formula  symmetry  case  functional  electron affinity [eV]
monoclinic ZrHf$_{4}$S$_{4}$Se$_{6}$  Cm  2D sheet, thickness 1 layer  r2SCAN+D3(BJ)  5.06
TiSn2S2Se4  C2/m  sheet, 1 layer  r2SCAN+SOC  5.70